Calculated properties

transition-state theory on HSE06-D3(BJ)//r2SCAN+rVV10 run on Si(111) capped by a monolayer of F, one on each topmost Si, etch step (*Si)3SiF + CF2(g) → (*Si)2SiF-CF2-*Si (CF2 inserting into the Si-Si back bond), cell area 1.15 nm² (remark: r2SCAN+rVV10 missed its lab check on barriers) finished: log10 of the rate of crossing the barrier in s⁻¹ (from the gas at 1 Torr, per free site, 25 °C) = -3.1, log10 of the rate of crossing the barrier in s⁻¹ (from the gas at 1 Torr, per free site, 250 °C) = -1.3, log10 of the rate of crossing the barrier in s⁻¹ (from the gas at 1 Torr, per free site, 600 °C) = -0.2
transition-state theory on HSE06-D3(BJ)//r2SCAN+rVV10 run on SiO₂(101) surface (α-cristobalite) bearing 4.9 OH/nm² as single silanols, reaction O-Hf(MeCp)2(OMe)* + H2O → O-Hf(MeCp)(OH)(OMe)* + MeCpH (co-reactant's ligand exchange; following O-H* + Hf(MeCp)2Me(OMe) → O-Hf(MeCp)2(OMe)* + CH4; the grafted Hf is bonded to one O of the surface), surface supercell of 1.63 nm² (remark: r2SCAN+rVV10 missed its lab check on barriers; a higher saddle may lie on the way) finished: log10 of the rate of crossing the barrier in s⁻¹ (from the gas at 1 Torr, per free site, 100 °C) = -4.5, log10 of the rate of crossing the barrier in s⁻¹ (from the gas at 1 Torr, per free site, 200 °C) = -3.1, log10 of the rate of crossing the barrier in s⁻¹ (from the gas at 1 Torr, per free site, 300 °C) = -2.1, log10 of the rate of crossing the barrier in s⁻¹ (from the gas at 1 Torr, per free site, 400 °C) = -1.4, log10 of the rate constant of crossing the barrier in s⁻¹ (from the adsorbed state, 100 °C) = -2.6, log10 of the rate constant of crossing the barrier in s⁻¹ (from the adsorbed state, 200 °C) = 0.7
transition-state theory on RPBE//r2SCAN+rVV10 run on H-terminated Si(001)-(2×1), reaction SnCl2(g) + H* → SnHCl2* (insertion in a surface bond) at a surface Ge atom next to Si, simulation cell of area 2.36 nm² (remark: not checked against measurements) finished: log10 of the rate of crossing the barrier in s⁻¹ (from the gas at 1 Torr, per free site, 400 °C) = -10.7, log10 of the rate of crossing the barrier in s⁻¹ (from the gas at 1 Torr, per free site, 600 °C) = -7.8, log10 of the rate of crossing the barrier in s⁻¹ (from the gas at 1 Torr, per free site, 800 °C) = -6.0, log10 of the rate of crossing the barrier in s⁻¹ (from the gas at 1 Torr, per free site, 1000 °C) = -4.7